First-principles data

Task: estimate the PET-OMat-S (machine-learned potential) result for the neutral point defect Pd_{In} in orthorhombic InPd₂Ti₂Sb (space group Fdd2) (24-atom cell, chemical potentials of the pure elements).
Answer: defect formation energy 1.19 eV